| Crystal | Space group | Case | Theory | Result |
|---|---|---|---|---|
| C7H3ClN2O2 | P-1 | +1.5% biaxial strain in the (001) plane | rVV10 | E_strained − E_unstrained 0.305 meV/atom; mean in-plane stress σ∥ (positive = tensile) 0.260 GPa |
| Fe2 Ge1 Mo1 | Ama2 | - | PET-OMat-S (machine-learned potential) | shear modulus (VRH average) 64.42 GPa; Young's modulus E in the Hill approximation 169.2 GPa; Poisson's ratio (Voigt–Reuss–Hill average) 0.314; polycrystalline longitudinal elastic wave velocity vl 5.179 km/s; transverse sound velocity vt of the polycrystalline aggregate 2.699 km/s; ΘD (elastic) 380.9 K |
| F5 H2 N1 Te1 | P21 | - | mBEEF | theoretical E_gap 3.34 eV |
| Ga3 Pu1 | Pm-3m | - | PET-OMat-S (machine-learned potential) | K0 64 GPa |
| Cu2 Si1 Te4 Zn1 | Ama2 | - | DFT (r2SCAN) | volume 26.6 Å^3/atom |
| LaMnSbO6 | P312 | -2% biaxial strain in the (0001) plane | PET-OMat-S (machine-learned potential) | E_strained − E_unstrained 9.208 meV/atom; mean in-plane stress σ∥ (positive = tensile) -5.523 GPa |
| Au3 La4 Pb1 | Pmm2 | - | r2SCAN+SOC | density of states within about 0.2 eV of the Fermi energy 0.895 states/eV per atom |
| antiperovskite Co4N | - | at 16 GPa | DFT-LDA | net magnetic moment μ 1.16 μ_B/atom |
| cubic Laves phase Au2Pb | - | -1.5% biaxial strain in the (001) plane | DFT (r2SCAN) | lowest Γ-point phonon frequency excluding acoustic modes (imaginary reported as negative) -27.02 cm-1 |
| ordered CaHf0.5Ti0.5O3 | I4/m | +1.6% uniaxial strain along [100] | PBEsol+U | E_strained − E_unstrained 2.033 meV/atom; uniaxial normal stress (compression negative) 3.374 GPa |
| ordered Ge0.5Si0.5C | P3m1 | - | TPSS | density of states within about 0.4 eV of the Fermi energy 0.154 states/eV per atom |
| Mo1 O6 Pb3 | C2/m | -1% biaxial strain in the (001) plane | hybrid DFT (HSE06) | theoretical E_gap 2.00 eV |
| Ge2 Ni1 Ru1 Sm1 | I-4m2 | - | PET-OMat-S (machine-learned potential) | volume 17.4 Å^3/atom |
| ordered Sn0.5Ge2Si0.5N4 | Pm | +3.6% shear strain between [100] and [010] | HSE06@PBE | theoretical direct band gap 3.347 eV |
| chalcopyrite CuGaTe2 | I-42d | -1.5% uniaxial strain along [100] | DFT (r2SCAN) | electron effective mass 0.07 m_0 |
| C10H4Cl2N2S | P-1 | at 3 GPa | B1WC | theoretical E_gap 2.17 eV |